Within LAK, Sr2ScNbO6 (space group Fm-3m) is found to have a ΔEf of -3.4 eV per atom.

MoReS₄ (space group Pmmn, No. 59) was studied in HSE06+D3(BJ), where its ΔEf equals -0.8 eV per atom.

Within r²SCAN, CdIn₂SnAs₃P (space group P1, No. 1) is found to have a ΔEf of -0.3 eV per atom.

Mg₂RuGa (space group P6₃/mmc, No. 194) was studied in HSE06 (remark: doubtful: it includes the strain energy of another functional's geometry), where its ΔEf equals -0.2 eV per atom.

Li₂CuPS₄ (space group Pc, No. 7) was studied in PET-MAD-S 1.6 (machine-learned potential), where its ΔEf equals -0.9 eV per atom.

Within GGA-PBEsol, ScMnF₅ (space group C2/c, No. 15) is found to have a ΔEf of -3.2 eV per atom.

ZrCo₂In (space group Fm3̄m, No. 225) was studied in OFR2, where its ΔEf equals -0.3 eV per atom.

Within SevenNet-0 (machine-learned potential), ZrNiAuSi2 (space group I-4m2) is found to have a ΔEf of -0.5 eV per atom.

Within r²SCAN, HgSnBi₂ (space group I4̄2d, No. 122) is found to have a ΔEf of 0.1 eV per atom.

Within r²SCAN, Ta3Mo4 (space group R3m) is found to have a ΔEf of -0.1 eV per atom.

Within LDA, NaRhS₂ (space group P3̄m1, No. 164) is found to have a ΔEf of -1.0 eV per atom.

anti-Ruddlesden-Popper Sr₄Sb₂O (space group I4/mmm, No. 139) was studied in GGA-PBEsol, where its ΔEf equals -1.6 eV per atom.

NbIrCo₆ (space group P4/mmm, No. 123) was studied in GGA-PBEsol, where its ΔEf equals 0.0 eV per atom.

SbS₃ (space group Cmcm, No. 63) was studied in vdW-DF-C09 (remark: doubtful: it includes the strain energy of another functional's geometry), where its ΔEf equals -0.3 eV per atom.

Hg₃Zn₃Se₄Te₂ (space group P3m1, No. 156) was studied in GGA-PBEsol, where its ΔEf equals -0.3 eV per atom.

Mg₃BeN₂O (space group P4/mmm, No. 123) was studied in LAK, where its ΔEf equals -1.5 eV per atom.

Ir₇Cd (space group Fm3̄m, No. 225) was studied in HSE06, where its ΔEf equals 0.1 eV per atom.

Within LDA, Ni₂Cu₃Ag₃Al₂ (space group Pm, No. 6) (remark: doubtful: it includes the strain energy of another functional's geometry) is found to have a ΔEf of 0.1 eV per atom.

Li₄Co₇O₁₆ (space group P2₁, No. 4) was studied in HSE06, where its ΔEf equals -1.2 eV per atom.

C6H9AlF3NO (space group P21/c) was studied in vdW-DF-C09, where its ΔEf equals -0.8 eV per atom.

In₂Ga₃Al₃Sb₈ (space group P3m1, No. 156) was studied in GGA-PBEsol, where its ΔEf equals -0.1 eV per atom.

Within GGA-PBEsol, In₂B₄AsPSb₄ (space group Cm, No. 8) is found to have a ΔEf of 0.3 eV per atom.

Within GGA-PBEsol, Pb₃Mg₂S₄Se (space group R3m, No. 160) is found to have a ΔEf of -0.8 eV per atom.

Ga₂SeS (space group R3m, No. 160) was studied in rev-vdW-DF2, where its ΔEf equals -0.6 eV per atom.

Within HSE06, Ba₆MgAu (space group I4/mmm, No. 139) is found to have a ΔEf of -0.1 eV per atom.

Within HSE06, Mn2Fe3Co2 (space group Cm) (remark: doubtful: it includes the strain energy of another functional's geometry) is found to have a ΔEf of 0.2 eV per atom.

Within AM05, Cu₂CdGeSe₂Te₂ (space group P1, No. 1) (ordered, space group P1, 50% unlike pairs) (remark: doubtful: it includes the strain energy of another functional's geometry) is found to have a ΔEf of -0.1 eV per atom.

Within r²SCAN+rVV10, MnGa₂SbO₈ (space group Cmmm, No. 65) (remark: doubtful: it includes the strain energy of another functional's geometry) is found to have a ΔEf of -1.8 eV per atom.

Within SevenNet-l3i5 (machine-learned potential), Ta₃Nb₇ (space group C2/m, No. 12) is found to have a ΔEf of 0.0 eV per atom.

FeBiTe (space group P2₁/c, No. 14) was studied in revTPSS (remark: doubtful: it includes the strain energy of another functional's geometry), where its ΔEf equals 0.0 eV per atom.

AsOF (space group P2₁, No. 4) (starting from the P21 structure) was studied in PBEsol+D3(BJ), where its ΔEf equals -1.5 eV per atom.

Within HSE06, NbRh₃ (space group P6₃/mmc, No. 194) (remark: doubtful: it includes the strain energy of another functional's geometry) is found to have a ΔEf of -0.7 eV per atom.